Calculated properties

| Compound | Symmetry | Case | Theory | Remark | Result |
|---|---|---|---|---|---|
| HfB2 | P6/mmm | Os on Hf's site | r²SCAN | - | net Bader charge of osmium 0.08 e; μ(Os) 0 μ_B; V_rel -4.1 Å^3; shortest Os-B interatomic distance 2.50 angstrom; shortest Os-Hf interatomic distance 3.13 angstrom |
| the reaction O2* → 2 O* on Ru(10-15) precovered with 0.6 cymene per nm² | - | 1.69 nm² cell, cymene: p-cymene | rev-vdW-DF2 | this method missed its lab check on clean surfaces' barriers; an adsorbed state may be short-lived; it may split as it lands; the search may have missed a lower arrangement of the layer | energy barrier for the surface reaction from the adsorbed initial state 0.19 eV |
| near-interface Ga vacancy, SiO2 on the polar faces of GaN | - | 3.9 Å into the GaN from interface 2, the N face, (000-1), of GaN against SiO2, at a site bonded to 4 N | HSE06 | one site in one model; shallow levels aren't counted; the defect moves or rebonds away from this site | equilibrium trap charge state with the Fermi level at Ev of GaN 4 e; stable charge state at the CBM of GaN -3 e |
| Ga on Si's site near the interface of Si3N4 on the polar faces of GaN | - | 5.0 Å into the amorphous Si3N4 from interface 2, the N face, (000-1), of GaN against Si3N4, at a site bonded to 4 N | HISS | one site in one model; shallow levels aren't counted | equilibrium trap charge state with the Fermi level at Ev of GaN 1 e; stable charge state at the CBM of GaN -1 e |
| alpha-quartz SiO2 | P3_221 | (K(i)–B(Si)) defect complex, in its lowest form at each charge | HSE06 | the supercell may bias an open shell's anisotropy; depends on the cell's size; it may have changed its form; not checked against measurements | ε(+1/0) − E_VBM at ΔV/V = +1.5% (hydrostatic) 1.489 eV; ε(+1/0) − E_VBM at -2% biaxial (001) strain 1.452 eV |
| rhombohedral YOF | R-3m | P(F) center, with the pure elements as reservoirs | HSE06 | not checked against measurements | most stable charge state with the Fermi level at midgap 4 e; defect formation energy of the +4 charge state for EF at the valence band edge -4.44 eV |
| corundum (Al2O3) | - | Be(Al) center, charge +2, spin 3/2, about C3 symmetry, nucleus: O with 4 Al at 1.87 to 2.03 Å, 2.47 Å from the atom with the most spin, mean of 3 alike | HSE06 | - | ¹⁷O isotropic hyperfine coupling constant -6.73 MHz; electron–nuclear dipolar coupling constant T for ¹⁷O (A∥ = A_iso + 2T) -8.24 MHz; ¹⁷O quadrupole coupling constant -1.02 MHz; asymmetry parameter of the electric-field-gradient (EFG) tensor 0.88; Voronoi atomic spin population ρ 0.141 electrons; PAW-sphere s spin population of the atom 0.004 electrons |
| β-Ga2O3 | - | vanadium replacing Ga, in its lowest form at each charge | HSE06 | not checked against measurements | charge-state +2 relaxation volume, Fermi level pinned to the valence band edge 2.2 Å^3; relaxation volume ΔV_rel of the +2 charge state, Fermi energy at the conduction band edge 17.0 Å^3; change in formation energy per unit tensile biaxial strain in the (001) plane for charge state +2 with the Fermi level at the valence band maximum -47 meV/%; rate of change of formation energy with axial tensile strain, stress applied along [100] only, charge +2, electron chemical potential at the valence band maximum -20 meV/% |
| monoclinic ZrO2 | - | Tc(Zr) center, net spin 2 μB at charge +1 and 3 μB at charge 0 | DD-r2SCAN + one-dimensional multiphonon theory with HSE06 coupling | from an extrapolated curve; other routes probably dominate; such values missed their lab check badly, and real capture can be far faster | direct multiphonon electron capture cross-section at 300 K, charge state +1 1.7e-23 cm² |
| m-HfO2 | - | (Cu(i)–Sc(Hf)) defect complex, charge 0 | r²SCAN | - | Bader charge on a single O atom at 5.7 Å from the defect centre -1.35 e |
| gas-phase formation of Ru(NH2)2F3 and HF from Ru(NH2)F4 and NH3 by protonolysis | - | - | ωB97M-V//ωB97X-D3(BJ) | this method missed its lab check on transition metals' reaction enthalpies | molar reaction enthalpy ΔrH at T = 298 K -61.7 kJ/mol; ΔG_rxn (100 °C, 1 bar) -57.0 kJ/mol; ΔG_rxn (200 °C, 1 bar) -56.0 kJ/mol; ΔG_rxn (300 °C, 1 bar) -55.2 kJ/mol; ΔG_rxn (400 °C, 1 bar) -54.6 kJ/mol |
| Ge(110), with one F on each top Ge atom | - | etch step (*Ge)(*GeF)GeF2 + HF(g) → (*Ge)GeF3 + *GeHF (HF breaking the Ge-Ge chain bond; once the site has reacted with 1 F2), 1.36 nm² cell | r2SCAN+rVV10 | its k-points omit Γ, so the gap may be too wide | slab valence band maximum (VBM) including surface states, relative to vacuum, before reaction -7.65 eV; pre-reaction lowest unoccupied energy level of the slab with respect to vacuum -5.65 eV |